Compound	System	Method	Remark	Result
Si (elemental silicon)	aluminum at a substitutional site next to gallium at a substitutional site, ground-state configuration in each charge state	r2SCAN meta-GGA	-	ε(0/1-) − E_v 0.25 eV; pressure dependence of the (0/-1) level above E_V, d(E_T − E_V)/dP -7 meV/GPa; pressure coefficient of the (0/-1) transition level relative to the conduction band, as depth below the CBM -11 meV/GPa
aqueous Ta–N bond scission via acid hydrolysis with H₃O⁺ in a TaO(OH)₂-NHTaO(OH)₂ cluster representing the oxidized surface of tantalum nitride	1 M etchant, +3 explicit H2O, hydrolytic cleavage	PBE0-D3(BJ)/SMD//B3LYP-D4	this method missed its lab check; the change with temperature is unreliable; the metal has fewer neighbors than in many solids, so may react far more easily than its film; the metal may hold too few waters; ωB97M-V's barriers on metals are below measured ones; forms with a further bridge, which can be much lower, were left out	lg(k/s⁻¹) per bond from Eyring theory at 80 °C and c(etchant) = 1 mol/L 7.1; lg(k/s⁻¹) per bond from Eyring theory at 160 °C and c(etchant) = 1 mol/L 8.2